Simulation summary

## FeNi$_8$ (space group I4/mmm, No. 139), (411) surface
r2SCAN meta-GGA results
WF: 4.65 eV

## O$_5$Ru$_2$ (space group C2/c, No. 15), (20$\bar{1}$) surface
r2SCAN meta-GGA results
WF: 6.49 eV

## Ca$_2$Ga$_3$Si (space group Pmm2, No. 25), (010) surface
r2SCAN meta-GGA results
WF: 3.06 eV

## OZr$_2$ (space group P$\bar{3}$1m, No. 162), (0001) surface
r2SCAN meta-GGA results
WF: 3.87 eV

## Y2AgGa (space group Fm-3m), (331) surface
r2SCAN meta-GGA results
WF: 3.30 eV

## PuSi (space group Pnma), (111) surface
r2SCAN meta-GGA results
WF: 3.78 eV

## Na2SnBi (space group Pbcm), (100) surface
r2SCAN+rVV10 results
WF: 2.75 eV

## Fe$_8$Ga (space group R$\bar{3}$, No. 148), (5$\bar{4}$$\bar{1}$3) surface
r2SCAN meta-GGA results
WF: 4.07 eV